DFT results

With HSE06 ΔSCF on r²SCAN+rVV10 geometries, we obtain for a Cl atom (bonded to Si of the surface; one of 3 alike) of reacted NbCl5 (split into Cl2Nb (on Si) and 3 × Cl (on Si)) on clean Si(100)-p(2×2) surface with asymmetric dimers (coverage 0.85 per nm²) (remark: not checked against measurements; other products may be lower) a core-level Cl 2p3/2 binding-energy shift relative to Cl bonded to Nb in gaseous NbCl5, a mean over 5 such atoms of -2.04 eV.

With r²SCAN ΔSCF on r²SCAN+rVV10 geometries, we obtain for a Cl atom (in CH3Cl2Si; bonded to Si; one of 2 alike) of reacted SiMeCl3 (split into CH3Cl2Si (on O) and Cl (on Hf)) on amorphous HfO2 with 6.7 OH per nm² (coverage 0.84 per nm²) (remark: not checked against measurements; one small patch, and a learned potential made the glass; other products may be lower) a core-level Cl 2p3/2 binding-energy shift (relative to Cl bonded to Si in gaseous SiMeCl3) of -1.42 eV, an initial-state part of the Cl 2p3/2 shift (relative to Cl bonded to Si in gaseous SiMeCl3) of -0.51 eV and a final-state (screening) part of the Cl 2p3/2 shift (relative to Cl bonded to Si in gaseous SiMeCl3) of -0.91 eV.

With HSE06 ΔSCF on r²SCAN+rVV10 geometries, we obtain for a Cl atom (in Cl5Si2; bonded to Si; Cl-Si 2.08 Å) of reacted Si2Cl6 (split into Cl5Si2 (on Ge) and Cl (on Ge)) on clean Ge(100)-p(2×2) surface with asymmetric dimers (coverage 0.78 per nm²) (remark: not checked against measurements; other products may be lower) a Cl 2p3/2 binding energy shift relative to Cl bonded to Si in gas-phase Si2Cl6 of -1.57 eV.

Calculations on a Cl atom (bonded to Si of the surface) of reacted SiH2Cl2 (split into ClH2Si (on C and Si) and Cl (on Si)) on bare 4H-SiC(11-20) (coverage 0.93 per nm²) with r²SCAN ΔSCF on r²SCAN+rVV10 geometries (remark: not checked against measurements; other products may be lower) yield a Cl 2p3/2 binding energy shift relative to Cl bonded to Si in gas-phase SiH2Cl2 of -2.19 eV, an initial-state component of the Cl 2p3/2 binding energy shift with respect to Cl bound to Si in gaseous SiH2Cl2 of -0.25 eV and a Cl 2p3/2 core-level shift minus its initial-state part, relative to Cl bonded to Si in gas-phase SiH2Cl2 of -1.94 eV.

Calculations on a Cl atom (bonded to Hf, and to Ru of the surface; one of 2 alike) of intact adsorbed HfCp2Cl2 on bare Ru(0001) slab (coverage 0.99 per nm²) with r²SCAN ΔSCF on r²SCAN+rVV10 geometries (remark: not checked against measurements; partly dissociated, with a bond stretched by over 18%) yield a core-level Cl 2p3/2 binding-energy shift (relative to Cl bonded to Hf in gaseous HfCp2Cl2, after adding the adsorbate-free surface's work function) of -0.38 eV, an initial-state part of the Cl 2p3/2 shift (relative to Cl bonded to Hf in gaseous HfCp2Cl2, after adding the adsorbate-free surface's work function) of 2.04 eV and a final-state (screening) part of the Cl 2p3/2 shift (relative to Cl bonded to Hf in gaseous HfCp2Cl2, after adding the adsorbate-free surface's work function) of -2.42 eV.

Calculations on a Cl atom (bonded to Si, and to Ir of the surface) of intact adsorbed SiMe2Cl2 on Ir(111) surface with a 1/4 ML (2×2) oxygen overlayer in fcc hollow sites (coverage 0.98 per nm²) with PBEsol ΔSCF on r²SCAN+rVV10 geometries (remark: not checked against measurements; at best metastable, as a reacted form is lower) yield a core-level Cl 2p3/2 binding-energy shift (relative to Cl bonded to Si in gaseous SiMe2Cl2, after adding the adsorbate-free surface's work function) of -0.80 eV.

Calculations on a Cl atom (in a molecule with no bond to the surface; bonded to W; one of 6 alike) of intact adsorbed WCl6 on amorphous SiO2 with 4.1 OH per nm² (coverage 0.69 per nm²) with HSE06 ΔSCF on r²SCAN+rVV10 geometries (remark: not checked against measurements; one small patch, and a learned potential made the glass; the surface is metastable, as it has a lower form; less sure, as electrons probably drifted into a level that the hole pulls down) yield a Cl 2p3/2 binding energy shift relative to Cl bonded to W in gas-phase WCl6 of -0.39 eV.

Calculations on a Cl atom (in Cl4Ta; bonded to Ta, and to 2 Ta of the surface; one of 2 alike) of the adsorbed product of the step TaCl5 → TaCl4* + Cl* on bare Ta(110) slab (coverage 0.81 per nm²) with PBEsol ΔSCF on r²SCAN+rVV10 geometries (remark: not checked against measurements; the product may have lower forms) yield a ΔE_B(Cl 2p3/2) + Φ(adsorbate-free surface), relative to the average over 5 Cl bonded to Ta in gaseous TaCl5 of -1.35 eV.

With HSE06 ΔSCF on r²SCAN+rVV10 geometries, we obtain for a Cl atom (bonded to Cl, and to Al of the surface) of intact adsorbed Cl2 on amorphous Al2O3 bearing 7.2 fluorine atoms per square nanometer (coverage 0.90 per nm²) (remark: not checked against measurements; one small patch, and a learned potential made the glass; the surface is metastable, as it has a lower form; less sure, as electrons probably drifted into a level that the hole pulls down) a Cl 2p3/2 binding energy shift relative to Cl bonded to Cl in gas-phase Cl2 of 0.10 eV.

Calculations on a Cl atom (bonded to Ga of the surface; accepting an H bond from N) of reacted SiMe3Cl (split into C3H9FSi (with F from the slab, with no bond to the surface) and Cl (on Ga)) on GaN(10-10), with one F on each top Ga and one H on each top N (coverage 1.01 per nm²) with PBEsol ΔSCF on r²SCAN+rVV10 geometries (remark: not checked against measurements; other products may be lower) yield a Cl 2p3/2 binding energy shift relative to Cl bonded to Si in gas-phase trimethylchlorosilane of -0.35 eV.

Calculations on a Cl atom (in Cl4W; bonded to W, and to Ni of the surface; Cl-W 2.31 Å, Cl-surface Ni 2.29 Å) of reacted WCl5 (split into Cl4W (on Ni and Si) and Cl (on Si)) on clean NiSi(010) (Pnma setting, b the shortest axis) (coverage 0.89 per nm²) with PBEsol ΔSCF on r²SCAN+rVV10 geometries (remark: not checked against measurements; the thin slab distorts; the surface is metastable, as it has a lower form; other products may be lower) yield a Cl 2p3/2 BE shift (after adding the work function of the surface without adsorbates, reference: Cl attached to H in HCl vapor) of -3.49 eV.

With r²SCAN ΔSCF on r²SCAN+rVV10 geometries, we obtain for a Cl atom (bonded to Mo) of intact adsorbed MoOCl4 on bare Co(0001) slab (coverage 1.19 per nm²) (remark: not checked against measurements; at best metastable, as a reacted form is lower; a charge-transfer final state, so the main line may lie higher) a Cl 2p3/2 BE shift (after adding the work function of the surface without adsorbates, reference: Cl attached to Mo in MoOCl4 vapor) of -3.16 eV and a Cl 2p3/2 BE shift due to final-state effects, referenced to Cl bound to Mo in MoOCl4 vapor (WF of the adsorbate-free surface added to the BE) of -2.10 eV.

Calculations on a Cl atom (bonded to Zr; accepting an H bond from N; one of 4 alike) of intact adsorbed ZrCl4 on TiN(111), with a full layer of NH in the places of the next N (coverage 1.08 per nm²) with PBEsol ΔSCF on r²SCAN+rVV10 geometries (remark: not checked against measurements; an idealized termination) yield a Cl 2p3/2 BE shift (after adding the work function of the surface without adsorbates, reference: Cl attached to Zr in ZrCl4 vapor) of -5.51 eV.

With HSE06 ΔSCF on r²SCAN+rVV10 geometries, we obtain for a Cl atom (bonded to Ta; Cl-Ta 2.32 Å) of intact adsorbed TaCl5 on clean m-ZrO2(-111) (coverage 0.75 per nm²) (remark: not checked against measurements) a core-level Cl 2p3/2 binding-energy shift relative to Cl bonded to Ta in gaseous TaCl5, a mean over 5 such atoms of -2.31 eV.

With r²SCAN ΔSCF on r²SCAN+rVV10 geometries, we obtain for a Cl atom (bonded to Zr, and to Ta of the surface; one of 4 alike) of intact adsorbed ZrCl4 on distorted cubic TaN(100) without adsorbates (coverage 0.65 per nm²) (remark: not checked against measurements; the thin slab distorts; the surface is metastable, as it has a lower form; the slab is probably too thin, so it may be 0.4 eV off) a Cl 2p3/2 BE shift (after adding the work function of the surface without adsorbates, reference: Cl attached to Zr in ZrCl4 vapor) of -3.05 eV, a Cl 2p3/2 BE shift, initial-state part (adsorbate-free surface WF added, reference: Cl bonded to Zr in gas-phase ZrCl4) of -0.88 eV and a Cl 2p3/2 BE shift due to final-state effects, referenced to Cl bound to Zr in ZrCl4 vapor (WF of the adsorbate-free surface added to the BE) of -2.17 eV.

Calculations on a Cl atom (in Cl5Si2; bonded to Si; one of 5 alike) of reacted Si2Cl6 (split into Cl5Si2 (on P) and Cl (on In)) on clean (110)-oriented InP surface (coverage 0.68 per nm²) with r²SCAN ΔSCF on r²SCAN+rVV10 geometries (remark: not checked against measurements; other products may be lower) yield a Cl 2p3/2 binding energy shift relative to Cl bonded to Si in gas-phase Si2Cl6 of -1.54 eV, an initial-state component of the Cl 2p3/2 binding energy shift with respect to Cl bound to Si in gaseous Si2Cl6 of 0.02 eV and a Cl 2p3/2 core-level shift minus its initial-state part, relative to Cl bonded to Si in gas-phase Si2Cl6 of -1.56 eV.